Calculated properties

h-BN [P63/mmc], +1% biaxial strain in the (0001) plane by DFT-LDA => electron band mass 0.50 m0
SnGeSiN$_{4}$ [Pm, No. 6], [100] axis strained uniaxially by +0.5% by PBE+D3(BJ) => electron band mass 0.30 m0
ordered Hg$_{0.5}$Zn$_{0.5}$S [P3m1, No. 156], +2% (11$\bar{2}$0) biaxial strain by GGA-PBEsol (remark: doubtful: the gap is so narrow that the bands may be inverted) => electron band mass 0.05 m0
Ta$_{2}$O$_{5}$ [Cm, No. 8] by r2SCAN+rVV10 => electron band mass 2.39 m0
NbTlPb$_{2}$O$_{6}$ [Amm2, No. 38] by GGA-PBE => electron band mass 0.55 m0
SnPb$_{2}$I$_{6}$ [P3m1, No. 156], +3% (0001) biaxial strain by rev-vdW-DF2 => electron band mass 0.37 m0
H$_{2}$Mg$_{2}$SiO$_{5}$ [Imm2, No. 44], -1% (001) biaxial strain by SCAN => electron band mass 0.47 m0
NiLuP [F$\bar{4}$3m, No. 216] by GGA-PBE => electron band mass 0.64 m0
BiI$_{3}$ [P$\bar{3}$1m, No. 162] by PBE+D3(BJ) => electron band mass 0.35 m0
Y6ScGaN8 [P2/m], +1.2% biaxial strain in the (001) plane by GGA-PBEsol (remark: doubtful: the gap is so narrow that the bands may be inverted) => electron band mass 0.19 m0
ordered In$_{0.5}$Ga$_{0.5}$N [Cm, No. 8], -2.25% (010) biaxial strain by GGA-PBEsol => electron band mass 0.08 m0
SnMgS$_{2}$ [P4/nmm, No. 129], external pressure of 2 GPa by DFT-LDA => electron band mass 0.74 m0